Within the study of a defect (r²SCAN, against HSE06's band edges), the Se interstitial in orthorhombic GeO (space group P212121) is found to have a defect formation energy E_f (EF at midgap, most favorable chemical potentials) of 2.71 eV and an interstitial formation energy at mid-gap (elemental reference) of 2.23 eV.
Within DFT (r2SCAN), shandite-type Pd3Pb2Se2 is found to have a shear modulus of elasticity of 19 GPa and a tensile modulus of 52 GPa.
Within DFT (r2SCAN), orthorhombic Rb2Pd3Se4 (space group Fddd) is found to have a crystal density of 5.43 g cm⁻³, a ΔE vs. competing phases of -67 meV/atom and an E_coh per atom of 3.49 eV per atom.
a (013)-oriented orthorhombic Ca6Pt5 surface (space group Immm) was studied in DFT (r2SCAN), where its surface energy γ equals 0.87 J/m2.
cubic Co3Ir (space group Pm-3m) was studied in DFT (r2SCAN), where its shear modulus of elasticity equals 107 GPa and its tensile modulus equals 278 GPa.
orthorhombic YRhGe2 (space group Immm) was studied in DFT (r2SCAN), where its lowest formation energy of an AB + BA antisite defect pair equals 1.76 eV.
Within r²SCAN+rVV10, trigonal Si3Te2Se (space group P-3m1) is found to have a shear modulus of elasticity of 46 GPa and a tensile modulus of 109 GPa.
monoclinic BaP3 (space group C2/m) was studied in DFT (r2SCAN), where its shear modulus of elasticity equals 25 GPa and its tensile modulus equals 64 GPa.
Hf10In3Sb3 (space group Fmm2) was studied in r²SCAN+rVV10, where its specific surface energy of the easiest face in its most favourable termination equals 1.39 J/m2 and its work function of the most stable termination of the lowest-energy surface equals 4.25 eV.
SiSe (space group C2/m) was studied in r²SCAN+rVV10, where its shear modulus of elasticity equals 11 GPa and its tensile modulus equals 28 GPa.
Within DFT (r2SCAN), a (221)-oriented monoclinic AuSi15B8P8 surface (space group C2) is found to have a surface energy γ of 1.54 J/m2.
The (110) face of monoclinic Bi2O2(SO4) (space group P21/c) was studied in DFT (r2SCAN), where its surface energy γ equals 0.36 J/m2.
Within r²SCAN+rVV10, Ag2Al2SeS3 (space group C2) is found to have a net magnetic moment μ of 0.00 μB/atom.
tetragonal Pt3Be2Zn (space group P4/mmm) was studied in DFT (r2SCAN), where its crystal density equals 15.03 g cm⁻³, its ΔE vs. competing phases equals 0 meV/atom, its E_coh per atom equals 5.09 eV per atom and its electronic DOS g(EF) equals 0.17 per eV per atom.
Within DFT (r2SCAN), the (100) surface of TaNb6Ga (space group Pm-3) is found to have a surface energy γ of 2.36 J/m2.
Within DFT (r2SCAN), monoclinic Zn3Al2Te6 (space group C2) is found to have a B0 of 39 GPa.